With r2SCAN meta-GGA, we obtain for Ga substituting for Al in Sc3CoAl3Sn2 (P31m) (1 in 9) a ΔE_sub of 0.12 eV.

Calculations on a neutral vacancy on the N sublattice (VN) (next to 1 Al and 3 Ga) in AlGa2N2P (No. 186) (36-atom supercell, referenced to the pure elements) with MACE-MPA-0 (machine-learned potential) yield an E_form of 3.00 eV.

Calculations on a neutral vacancy on the Pt sublattice (VPt) (next to 4 Pt and 8 Zn) in AuPt3Zn2 (No. 123) (24-site supercell) with HSEsol yield a near-Fermi-level density of states (DOS, window half-width ≈ 0.4 eV) of 0.260 states/eV per atom.

Calculations on a neutral vacancy on the Pt sublattice (VPt) in Pt2RuSc3 (No. 123) (24-site supercell) with HSE06 hybrid DFT yield a near-Fermi-level density of states (DOS, window half-width ≈ 0.4 eV) of 0.402 states/eV per atom.

With r2SCAN meta-GGA, we obtain for CN4Ti5 (No. 139) a lattice parameter a of 3.004 Å, a lattice parameter c of 21.27 Å, a mass per unit volume of 5.318 g/cc, a nearest-neighbor distance averaged over all atoms of 2.118 Å and a shortest interatomic distance of 2.116 Å.

Calculations on a (100)-oriented CrN2Nb2Ta surface (No. 129) (9.2 Å thick film) with r2SCAN meta-GGA yield a surface energy σ of 2.89 J/m2.

With r2SCAN meta-GGA, we obtain for neutral Pd on the Cu site (PdCu) in Au2CuPd5 (No. 55) (32-site supercell) a near-Fermi-level density of states (DOS, window half-width ≈ 0.4 eV) of 1.047 states/eV per atom.

With HISS, we obtain for Sr-site Ba (BaSr) (12-fold site) in In3O2Sr9 (No. 164) (1 of 18 replaced) a near-Fermi-level density of states (DOS, window half-width ≈ 0.4 eV) of 0.651 states/eV per atom.